MACE-MPA-0 (machine-learned potential) gives Co3 Cu1 (Pmmn) a G_VRH of 72.32 GPa, an isotropic Young's modulus in the Voigt–Reuss–Hill (VRH) scheme of 189.3 GPa, a highest zone-center phonon frequency of the computed cell of 245.5 cm-1, a polycrystalline Poisson's ratio ν (Hill average) of 0.309, an isotropic aggregate VP of 5.417 km s⁻¹ and a transverse elastic wave velocity in the polycrystal of 2.848 km s⁻¹. SevenNet-l3i5 (machine-learned potential) gives LiCu8 (I4/mmm) (remark: without LO-TO splitting) a highest optical phonon frequency at Γ of 458 cm-1.